Computed values

| Compound | System | Functional | Remark | Result |
|---|---|---|---|---|
| a-InGaZnO4 obtained at a quenching rate of 270 K ps⁻¹ | O atom (bonded to 2 In and 2 Ga; 2.65 Å from the defect) at an O vacancy holding two H (charge 0; as two H on metals; the missing O was bonded to 2 In and 2 Ga; nearest metals Ga at 1.8 Å, In at 2.1 Å, Ga at 2.4 Å, In at 2.5 Å and In at 3.6 Å) | LAK on r²SCAN geometries | such values missed their lab check; a learned potential made the glass | NQCC C_Q for ¹⁷O 4.24 MHz |
| V_O point defect at the 180° DW on (100) in o-ZrO2 (Pca2_1) | with the tetragonal pattern reversed and the polar layers in register, charge 0, defect at (0.25, 0.75, 0.25) of the non-polar parent's cell, 3-fold O site, one defect per 51 Å² of wall, wall moving with oxygen crossing the cation plane | HSE06 on r²SCAN+rVV10 geometries | not checked against measurements; the wall slides freely from some places | overall DW propagation barrier across the defect site (easier direction) 0.442 eV; overall migration barrier of the domain wall past the defect in the harder direction 0.478 eV |
| interstitial H in non-crystalline Ga-Zn oxide of metal ratio Ga:Zn = 2:1 | electron chemical potential at the CBM, ½H2 as the reservoir | r2SCAN | a learned potential made the glass; not checked against measurements | SD of E_form over sites (charge state +1) 0.23 eV; SD of E_form over sites (charge state -1) 0.38 eV; site-to-site spread (1σ) in the formation energy of the -1 state with only the hydride counted for the -1 state 0.35 eV |
| Nb/N co-substituted polar orthorhombic HfO2, Nb at 12.5% of the cation sublattice and N at 6.25% of the anion sublattice | at zero stress, single quasirandom Hf28Nb4O60N4 supercell without domain walls, tensor axes: 1 long axis, 3 along P (P = 0 in fluorite) | LDA | not checked against measurements | elastic constant C11 434 GPa; elastic constant C22 424 GPa; elastic constant C33 416 GPa; elastic constant C23 147 GPa; elastic constant C13 137 GPa; elastic constant C12 171 GPa |